With DFT-r2SCAN, we obtain for AsNbV (Pnma) a spin polarisation of the current, negative for the minority spin of 0.0 %, a lowest plasma frequency of any direction of 3.52 eV, a highest plasma frequency of any direction of 4.15 eV, a resistivity times mean free path of 13.6 10⁻¹⁶ Ω m², a resistivity times mean free path, along the best axis of 11.2 10⁻¹⁶ Ω m² and a resistivity times mean free path, along the worst axis of 15.8 10⁻¹⁶ Ω m².
With r²SCAN+rVV10, we obtain for Lu$_{2}$Sb$_{2}$Zr (Pnma) a spin polarisation of the current, negative for the minority spin of 0.0 %, a root-mean-square Fermi velocity of 2.80 10⁵ m/s, a lowest plasma frequency of any direction of 2.02 eV, a resistivity times mean free path of 26.8 10⁻¹⁶ Ω m², a resistivity times mean free path, along the best axis of 19.5 10⁻¹⁶ Ω m² and a resistivity times mean free path, along the worst axis of 33.1 10⁻¹⁶ Ω m².
Calculations on InMoSi$_{2}$ (P4/mmm) with r²SCAN+rVV10 yield a spin polarisation of the current, negative for the minority spin of 0.0 %, a root-mean-square Fermi velocity of 6.18 10⁵ m/s, a lowest plasma frequency of any direction of 1.19 eV, a resistivity times mean free path of 31.4 10⁻¹⁶ Ω m², a resistivity times mean free path, along the best axis of 22.4 10⁻¹⁶ Ω m² and a resistivity times mean free path, along the worst axis of 159.2 10⁻¹⁶ Ω m².
Calculations on tetragonal yttrium dicarbide with r²SCAN+rVV10 yield a spin polarisation of the current, negative for the minority spin of 0.0 %, a root-mean-square Fermi velocity of 10.04 10⁵ m/s, a lowest plasma frequency of any direction of 6.43 eV, a resistivity times mean free path of 10.9 10⁻¹⁶ Ω m², a resistivity times mean free path, along the best axis of 8.9 10⁻¹⁶ Ω m² and a resistivity times mean free path, along the worst axis of 12.3 10⁻¹⁶ Ω m².
With DFT-r2SCAN, we obtain for Ca$_{2}$GeSi (Amm2) a spin polarisation of the current, negative for the minority spin of 0.0 % and a ratio of the highest to the middle plasma frequency of 1.2.
With DFT-r2SCAN, we obtain for Ge$_{2}$NiY (Immm) a spin polarisation of the current, negative for the minority spin of 0.0 %, a lowest plasma frequency of any direction of 2.79 eV, a highest plasma frequency of any direction of 4.46 eV, a resistivity times mean free path of 18.1 10⁻¹⁶ Ω m², a resistivity times mean free path, along the best axis of 14.0 10⁻¹⁶ Ω m² and a resistivity times mean free path, along the worst axis of 29.6 10⁻¹⁶ Ω m².
Calculations on Pt$_{4}$Y$_{5}$ (P4$_{1}$2$_{1}$2) with DFT-r2SCAN yield a spin polarisation of the current, negative for the minority spin of 0.0 %, a lowest plasma frequency of any direction of 1.42 eV, a highest plasma frequency of any direction of 1.72 eV, a resistivity times mean free path of 35.3 10⁻¹⁶ Ω m², a resistivity times mean free path, along the best axis of 31.9 10⁻¹⁶ Ω m² and a resistivity times mean free path, along the worst axis of 44.6 10⁻¹⁶ Ω m².
With DFT-r2SCAN, we obtain for AuMg$_{2}$Na (Fm$\bar{3}$m) a spin polarisation of the current, negative for the minority spin of 0.0 %.
Calculations on Si$_{3}$Th$_{5}$ (P6$_{3}$/mcm) with DFT-r2SCAN yield a spin polarisation of the current, negative for the minority spin of 0.0 %, a lowest plasma frequency of any direction of 2.45 eV, a highest plasma frequency of any direction of 3.45 eV, a resistivity times mean free path of 25.8 10⁻¹⁶ Ω m², a resistivity times mean free path, along the best axis of 18.1 10⁻¹⁶ Ω m² and a resistivity times mean free path, along the worst axis of 32.9 10⁻¹⁶ Ω m².
With r²SCAN+rVV10, we obtain for CoPtCu2Au7O2 (R3m) a spin polarisation of the current, negative for the minority spin of 0.0 %, a root-mean-square Fermi velocity of 8.72 10⁵ m/s, a lowest plasma frequency of any direction of 1.16 eV, a resistivity times mean free path of 13.3 10⁻¹⁶ Ω m², a resistivity times mean free path, along the best axis of 9.1 10⁻¹⁶ Ω m² and a resistivity times mean free path, along the worst axis of 195.4 10⁻¹⁶ Ω m².
With r²SCAN+rVV10, we obtain for Ga$_{5}$Rh$_{3}$ (P$\bar{1}$) a spin polarisation of the current, negative for the minority spin of 0.0 %, a root-mean-square Fermi velocity of 2.80 10⁵ m/s, a lowest plasma frequency of any direction of 1.65 eV, a resistivity times mean free path of 46.9 10⁻¹⁶ Ω m², a resistivity times mean free path, along the best axis of 39.5 10⁻¹⁶ Ω m² and a resistivity times mean free path, along the worst axis of 59.9 10⁻¹⁶ Ω m².
With DFT-r2SCAN, we obtain for ClNi$_{2}$Po$_{2}$ (R$\bar{3}$m) a spin polarisation of the current, negative for the minority spin of 0.0 %.